First-principles data

With DFT (PBE), we obtain for a (110)-oriented film of gallium(III) nitride (about 8 Å thick) an electron affinity (EA) of 4.3 eV.

With HSE06 hybrid DFT, we obtain for orthorhombic ordered W₀.₅Mo₀.₅O₃ [Pmm2, no. 25] a calculated bandgap energy of 1.2 eV.

Calculations on rhombohedral TaVC₂ [R3̄m, no. 166] with DFT (PBEsol) yield a calculated bandgap energy of 0.0 eV.

With r2SCAN meta-GGA, we obtain for a (100)-oriented film of PdNi₅ (about 8 Å thick ({110} on the underlying cubic axes), with Co for the outermost Ni) a calculated bandgap energy of 0.0 eV.